DFT results

Task: estimate the DFT-HSE06 result for the •Ge≡Ge3 defect near the HfO₂/Ge(001) interface (0.6 Å into the Ge from interface 1, the upper (001) face of Ge against HfO2, total charge 0, reaction: Ge-H → H in one of that atom's back bonds) (remark: one path at one site in one model; the bonds that change differ from those named; not checked against measurements).
Answer: energy of the transition state relative to the neutral passivated site alone 0.50 eV and energy of the final state relative to the neutral passivated site alone 0.36 eV